Computed values

Crystal & Space group & System & Theory & Remark & Result \\
\hline
diamond-cubic germanium & Fd$\bar{3}$m, no. 227 & substitutional Ga atom next to a lattice vacancy, at the measured lattice, charge -1 & DFT (r2SCAN) & such values missed their lab check; the ground state's spin is unsure; one k-point can split like atoms by about 0.3 eV & initial-state Ge 2p binding-energy shift from the perfect crystal (one atom 2.7 Å from the defect's centre) -0.77 eV; initial-state Ge 2p binding-energy shift from the perfect crystal (mean over 2 atoms 2.8 Å from the defect's centre) -0.07 eV; initial-state Ge 2p binding-energy shift from the perfect crystal (mean over 3 atoms 3.0 Å from the defect's centre) -0.41 eV; initial-state Ge 2p binding-energy shift from the perfect crystal (mean over 2 atoms 4.0 Å from the defect's centre) -0.10 eV; initial-state Ge 2p binding-energy shift from the perfect crystal (mean over 2 atoms 4.1 Å from the defect's centre) -0.42 eV; initial-state Ge 2p binding-energy shift from the perfect crystal (one atom 4.2 Å from the defect's centre) -0.35 eV \\
alpha-quartz GeO2 & P3121 & F on O's site next to interstitial H, charge 0 & DFT (r2SCAN) & such values missed their lab check & initial-state Ge 2p binding-energy shift from the perfect crystal (one atom 3.9 Å from the defect's centre) -0.07 eV; initial-state O 1s binding-energy shift from the perfect crystal (one atom 3.9 Å from the defect's centre) 0.10 eV \\